orthorhombic Al5PtPdCa (space group Imm2) | r2SCAN meta-GGA | average Bader volume of Ca 14.4 Å^3 | average Bader volume of Pd 34.9 Å^3 | average Bader volume of Pt 38.8 Å^3 | average Bader volume of Al 11.5 Å^3
monoclinic K2PoCl8 (space group C2/m) | r2SCAN+rVV10 | valence-band separation Ev1 − Ev2 0.00 eV
monoclinic Al2SeSCl2 (space group Cm) | r2SCAN+rVV10 | volume per atom 24.9 Å³/atom
YbRuRhGe2 (space group I-4m2) | r2SCAN meta-GGA | σ_abs/V for a small spherical nanoparticle in water at λ = 400–700 nm 17 μm²/μm³ | σ_abs/V for a small spherical nanoparticle in water at λ = 700–1350 nm 7.1 μm²/μm³
triclinic N2H8SnP4O13 (space group P-1) | r2SCAN+rVV10 | E_above_hull 0.0 meV per atom | energy of cohesion 4.64 eV atom⁻¹ | ρ_calc 2.74 g/cm3 | formation energy with SOC -1.673 eV atom⁻¹
orthorhombic HfInCuSeS2 (space group Cmcm) | r2SCAN meta-GGA | electric field gradient Vzz at Cu 1.29 ×10²¹ V/m² | asymmetry parameter of the electric field gradient at Cu 0.19 | magnitude of CQ(Cu) 6.85 MHz | Cu NQR frequency ν_NQR (highest line) 3.44 MHz | electric field gradient Vzz at In -3.31 ×10²¹ V/m² | asymmetry parameter of the electric field gradient at In 0.92
HgCo(SeCN)4 (space group I-4) | r2SCAN meta-GGA | dNN(C–N) 1.16 Å | dNN(C–Se) 1.79 Å | dNN(Co–N) 1.92 Å | dNN(Hg–Se) 2.71 Å
monoclinic CoCa2F6 (space group P21/c) | r2SCAN+U | elastic modulus c11 77.8 GPa | elastic modulus c12 46.6 GPa | elastic modulus c13 9.5 GPa | elastic modulus c22 96.9 GPa | elastic modulus c23 33.6 GPa | elastic modulus c33 51.5 GPa
Nb2NiS6 (space group C2/m) | r2SCAN+rVV10 | reflectivity (450 nm) 35 % | reflectivity (550 nm) 36 % | reflectivity (633 nm) 35 % | reflectivity (650 nm) 35 %
orthorhombic CrPo2 (space group Pnnm) | r2SCAN+rVV10 | average Bader charge of Cr 0.82 e | average Bader charge of Po -0.41 e
Na5OI2Br (space group Immm) | r2SCAN+rVV10 | DOS effective mass md* of the conduction band 0.34 m_0 | effective DOS Nc (T = 300 K) 4.9e+18 cm⁻³ | splitting between the lowest and second-lowest conduction bands 2.39 eV | effective hole mass 6.7 m_0 | hole DOS effective mass 6.6 m_0 | effective density of states at the valence band edge at 300 K 4.2e+20 cm⁻³
trigonal SnMg2Rb3F9 (space group P-3m1) | r2SCAN meta-GGA | rubidium 4p occupation number per atom 6.0 | centroid of the occupied Rb 4p PDOS (E_VBM = 0) -9.58 eV | tin 5s occupation number per atom 1.8 | centroid of the occupied Sn 5s PDOS (E_VBM = 0) -3.20 eV | tin 5p occupation number per atom 0.7 | centroid of the occupied Sn 5p PDOS (E_VBM = 0) -4.95 eV
cubic Co4MnTa (space group F-43m) | r2SCAN meta-GGA | L* (CIELAB colour) 80 | colour parameter a* 2 | colour coordinate b* 3 | CIELAB chroma C* 4
monoclinic Cd5SrCl12 (space group C2/m) | r2SCAN+rVV10 shifted to the HSE06 gap | threshold energy for direct absorption of 1 per micrometer 5.16 eV | calculated E_onset − Eg 0.17 eV | threshold energy for direct absorption of 10 per micrometer 5.92 eV | optical absorption coefficient for vertical transitions at a wavelength of 589 nm 0.00 per μm | theoretical maximum power conversion efficiency of a 0.5 μm thick solar cell from direct absorption 0.0 %
hexagonal SnInMn4C2 (space group P-6m2) | r2SCAN meta-GGA | E_form 0.01 eV atom⁻¹
hexagonal VTiCAs (space group P63mc) | r2SCAN meta-GGA | electric field gradient Vzz at Ti 1.24 ×10²¹ V/m² | asymmetry parameter of the electric field gradient at Ti 0.00 | magnitude of CQ(Ti) 7.43 MHz | Ti NQR frequency ν_NQR (highest line) 1.59 MHz | electric field gradient Vzz at V -0.85 ×10²¹ V/m² | asymmetry parameter of the electric field gradient at V 0.00
β-indium(III) sulfide | r2SCAN meta-GGA | in-plane (ab) hole effective mass 1.1 m_0
monoclinic InIr4La8 (space group C2/m) | r2SCAN meta-GGA | E_form -0.67 eV atom⁻¹
monoclinic IrCuF6 (space group C2/c) | r2SCAN meta-GGA | elastic modulus c44 12.5 GPa | elastic modulus c55 43.1 GPa | elastic modulus c66 22.6 GPa | elastic modulus c15 3.5 GPa | elastic modulus c25 6.9 GPa | elastic modulus c35 12.6 GPa
TiVCu4Al2 (space group P4/mmm) | r2SCAN meta-GGA | average Bader volume of Ti 10.0 Å^3 | average Bader volume of V 11.2 Å^3 | average Bader volume of Cu 16.8 Å^3 | average Bader volume of Al 8.7 Å^3
NdOs4P12 (space group Im-3) | r2SCAN meta-GGA | ωp 1.70 eV | rms band velocity at the Fermi level 2.42 ×10⁵ m/s | interconnect figure of merit ρλ 45.5 ×10⁻¹⁶ Ω m²
tetragonal AmOI (space group P4/nmm) | r2SCAN+rVV10 | electric field gradient Vzz at O -1.17 ×10²¹ V/m² | asymmetry parameter of the electric field gradient at O 0.00 | magnitude of CQ(O) 0.722 MHz | O NQR frequency ν_NQR (highest line) 0.217 MHz | electric field gradient Vzz at I -4.80 ×10²¹ V/m² | asymmetry parameter of the electric field gradient at I 0.00
orthorhombic VCdCuO4 (space group Cmcm) | r2SCAN meta-GGA | shear modulus G 35.7 GPa | Young's modulus E 97.1 GPa | Poisson ratio (ν) 0.36 | ρ_calc 5.53 g/cm3 | bulk modulus under hydrostatic loading 109 GPa | universal anisotropy 1.2
trigonal MoScBiO6 (space group P-31c) | r2SCAN meta-GGA | electronic band gap at the r2SCAN level without SOC 1.05 eV
CaPu(PO4)2 (space group C2/m) | r2SCAN meta-GGA | E_above_hull 67 meV per atom | energy of cohesion 5.86 eV atom⁻¹ | ρ_calc 4.88 g/cm3
tetragonal AlVRh2 (space group P4/mmm) | r2SCAN meta-GGA | rhodium 4d occupation number per atom 8.4 | DOS-weighted average of E − EF over occupied Rh 4d states -3.25 eV | vanadium 3d occupation number per atom 3.7 | DOS-weighted average of E − EF over occupied V 3d states -2.13 eV | aluminum 3p occupation number per atom 2.2 | DOS-weighted average of E − EF over occupied Al 3p states -4.34 eV
C5H4CuN2O4 (space group P21/c) | r2SCAN+rVV10 | DOS effective mass md* of the conduction band 29 m_0 | effective DOS Nc (T = 300 K) 4e+21 cm⁻³ | energy offset of the next same-spin conduction band 0.00 eV | effective hole mass 2.9 m_0 | in-plane effective mass of holes 1.9 m_0 | hole DOS effective mass 3.9 m_0
monoclinic Ag2Ba3S4 (space group C2/m) | r2SCAN+rVV10 | electron effective mass 0.39 m_0
monoclinic BiHo2Na3O6 (space group C2/m) | r2SCAN meta-GGA (remark: 4f levels left out) | E_above_hull 29 meV per atom | ρ_calc 6.95 g/cm3 | formation energy with SOC -2.496 eV atom⁻¹
rhombohedral CuIr2Ba (space group R3m) | r2SCAN meta-GGA | imaginary part of the interband dielectric function at 0.5 eV 25 | imaginary part of the interband dielectric function at 0.75 eV 13 | imaginary part of the interband dielectric function at 1 eV 9.6 | imaginary part of the interband dielectric function at 1.25 eV 12 | imaginary part of the interband dielectric function at 1.5 eV 12 | imaginary part of the interband dielectric function at 2 eV 13
triclinic C10H9BrN2O3 (space group P-1) | HSE06 hybrid DFT | calculated minimum direct band gap 2.88 eV | calculated Eg^SOC 2.88 eV
BaSrS2 (space group P63/mmc) | HSE06 hybrid DFT | calculated minimum direct band gap 3.56 eV | calculated Eg^SOC 3.10 eV